| formula | symmetry | case | functional | remark | result | expt. |
|---|---|---|---|---|---|---|
| HgMn2Te2 | I4/mmm | - | r2SCAN+rVV10 | - | magnetic moment per atom 0.0 μB/atom | - |
| Ti3TaFe4Sb4 | P-43m | - | r²SCAN | - | magnetic moment per atom 0.2 μB/atom | - |
| CrNb2Se4(0001) slab | P-3m1 | - | r2SCAN+rVV10 | - | work function Φ 5.5 eV | - |
| Ba6SrBr14 | R-3 | - | r²SCAN | - | mean atomic volume 38 A^3/atom | - |
| Sr2WO4S | P-1 | - | r²SCAN | - | mean atomic volume 18 A^3/atom | - |
| ScHfTi2CoPd11 | Amm2 | - | r²SCAN | - | B0 181 GPa | - |
| TiRu3B2 | Pnma | no spin | r²SCAN | - | mass density 9.23 g cm⁻³; cohesive energy per atom 6.51 eV atom⁻¹; DOS at the Fermi level 0.525 per eV per atom | - |
| FeGeTe | C2/m | - | r²SCAN | - | mass density 5.13 g cm⁻³; E_hull (compound itself excluded from the hull) 274 meV atom⁻¹; cohesive energy per atom 3.42 eV atom⁻¹; DOS at the Fermi level 0.46 per eV per atom | - |
| GdMo16O44 | P1 | - | r2SCAN+U | not an altermagnet | current spin polarization along the optimal direction 0.00 %; maximum altermagnetic splitting ΔE_max 0.00 eV; avg. altermagnetic splitting ΔE_avg 0.000 eV | - |
| AgSiTe2 | P-1 | - | r2SCAN+rVV10 | - | mean atomic volume 31 A^3/atom | - |
| TbTiVN4 | P4/nmm | - | r²SCAN | 4f moments left out | magnetic moment per atom 0.0 μB/atom | - |
| MgMn2Ga(110) slab | I4/mmm | - | r²SCAN | - | specific surface energy 1.3 J m-2 | - |
| CrZn2 | P63/mmc | - | r²SCAN | - | magnetic moment per atom 0.0 μB/atom | - |
| ZnMoO3 | C2/c | - | r2SCAN+U | - | energy of the lowest non-altermagnetic order relative to the lowest altermagnetic order -41.0 meV per magnetic atom | - |
| TiO2(110) slab | C2/c | - | r²SCAN | - | specific surface energy 0.8 J m-2 | TiO2 (rutile, P42/mnm): mean surface energy = 2.2 J/m² (surface enthalpy) |
| GaMoSbSe5 | P1 | - | r2SCAN+rVV10 | - | computed band gap Eg 0.7 eV | - |